{"formula": "slab of Si(111) whose top-layer atoms are each capped with one H", "case": "etch step (*Si)SiF3 + HF(g) + H2O(g) → *SiH + H2O(g) + SiF4(g) (HF breaking the last Si-Si back bond, with H2O as the proton's relay), simulation box with 1.15 nm² in-plane area", "xc": "HSE06-D3(BJ)//r2SCAN+rVV10", "remark": "its k-points omit Γ, so the gap may be too wide", "lowest unoccupied level of the slab (after the step, with any gaseous product gone, relative to vacuum) [eV]": -3.42}
{"formula": "α-cristobalite SiO2(101) with 4.9 single silanols per nm²", "case": "etch step (*O)3SiBr + HF(g) → (*O)3SiF + HBr(g) (HF replacing Br), 1.63 nm² cell", "xc": "HSE06-D3(BJ)//r2SCAN+rVV10", "lowest unoccupied level of the slab (after the step, with any gaseous product gone, relative to vacuum) [eV]": -1.40}